crystal	symmetry	method	result
monoclinic C10H8MnO6	C2/c	HSE	computed direct band gap 3.36 eV
Ba8Bi4H2O	I4/mmm	HSE	computed direct band gap 1.04 eV; computed band gap in the presence of spin-orbit coupling 0.47 eV; computed minimum direct band gap with spin-orbit coupling 0.47 eV
BaScBSe4	P21/m	r²SCAN	computed direct band gap 1.48 eV
tetragonal CuCoMnO4	P4122	HSE	computed direct band gap 0.95 eV
orthorhombic LiSnSbS4	Imma	HSE	computed direct band gap 1.50 eV; computed band gap in the presence of spin-orbit coupling 0.59 eV; computed minimum direct band gap with spin-orbit coupling 1.49 eV
tetragonal MgMn2F6	P42/mnm	r2SCAN+U	computed direct band gap 4.25 eV
cubic Ba2CdAmO6	Fm-3m	HSE	computed direct band gap 2.41 eV
tetragonal Mn3O4	I41/amd	HSE	computed direct band gap 2.79 eV